DFT results

- Ti$_2$AuZnSb$_3$ (Aem2): r2SCAN+rVV10 density 8.56 g/cm³, energy above competing phases 53 meV/atom, cohesive energy 3.76 eV/atom, states at Fermi level 0.18 per eV per atom
- Ga$_2$Si (P6$_3$/mmc): DFT (r2SCAN) net magnetic moment 0.00 μB/atom
- CuHgPCl (P$\bar{1}$): r2SCAN+rVV10 net magnetic moment 0.00 μB/atom
- NbNi$_3$Se$_5$ (P$\bar{3}$): r2SCAN+rVV10 density 6.96 g/cm³, energy above competing phases 41 meV/atom, cohesive energy 4.44 eV/atom, states at Fermi level 0.40 per eV per atom
- ScCr$_2$Co (P4mm): DFT (r2SCAN) formation energy -0.07 eV/atom
- Pd$_5$Si$_2$F$_2$ (I4/mmm): DFT (r2SCAN) density 7.75 g/cm³, energy above competing phases 308 meV/atom, cohesive energy 4.55 eV/atom, states at Fermi level 0.52 per eV per atom
- CuFe2O4 (C2/m): r2SCAN+U shear modulus 38 GPa, Young's modulus 103 GPa; vs expt.: CuFe2O4 (phase not stated): Young's modulus = 150 GPa (298 K, approximate)
- Y$_2$CuO$_4$ (Cmce): hybrid DFT (HSE06) computed band gap 2.87 eV